First-principles data

| formula | space group | functional | energy separation between the two highest valence bands [eV] |
|---|---|---|---|
| Na$_2$HgPdF$_8$ | P2/m, monoclinic | r2SCAN | 0.36 |
| Hg2OI | C2/c | r2SCAN+rVV10 | 0.13 |
| C$_{13}$H$_9$N$_3$O$_4$Se | P-1, triclinic | r2SCAN+rVV10 | 0.01 |
| BaYAuTe$_2$S | Cmcm, orthorhombic | r2SCAN+rVV10 | 0.15 |
| YAg5Te4 | Immm | r2SCAN+rVV10 | 0.42 |
| PmLuSe3 | Cmcm | r2SCAN+rVV10 | 0.26 |
| Ba$_2$PbO$_3$ | P-1, triclinic | r2SCAN | 0.03 |
| Ca$_2$MoN$_3$ | P-1, triclinic | r2SCAN | 1.47 |